{"compound": "Pt2Ag5Au5", "space_group": "Pmma, #51", "system": "2 + 2 superlattice", "method": "PET-MAD-S 1.6 (machine-learned potential)", "volume [Å3/atom]": 17.2}
{"compound": "SrMgCu2", "space_group": "P4/mmm, #123", "method": "PBEsol", "volume [Å3/atom]": 20.0}